Calculated properties

formula & symmetry & case & theory & remark & calculated band gap [eV] \\
\hline
Cs2RbAgF6 & Fm-3m & - & MGGAC & doubtful: a missing or small moment may come from starting with too little spin, or none & 0.00 \\
gamma-MnS & P63mc & spins 90° spiral & HSE06 hybrid DFT & doubtful: the result may have an error that comes from the set-up or the analysis & 2.22 \\